{"formula": "Zr2CuAl", "sg": "P4/mmm", "xc": "hybrid DFT (HSE06)", "mean atomic volume [A^3/atom]": 18.1}
{"formula": "Cu₅Ta", "sg": "P-62m, hexagonal", "xc": "EAM (force field)", "mean atomic volume [A^3/atom]": 12.4}
{"formula": "Co₂Fe₆MnNi", "sg": "P4mm, tetragonal", "xc": "DFT-PBEsol", "mean atomic volume [A^3/atom]": 10.9}
{"formula": "CuMo₂Nb₃", "sg": "P4/mmm, tetragonal", "xc": "PET-OMat-S (machine-learned potential)", "mean atomic volume [A^3/atom]": 16.5}